DFT results

HSE06 run on As2 In5 Sb3(11-20) surface [R-3m], 4.1 Å film (remark: doubtful: it includes the strain energy of another functional's geometry) finished: γ_surf = 0.24 J/m2
HSE06+D3(BJ) run on 1T-TiS2 [P-3m1], Br substituting for S, 12.5% Br (remark: doubtful: a missing or small moment may come from starting with too little spin, or none) finished: computed energy gap between occupied and unoccupied states = 0.000 eV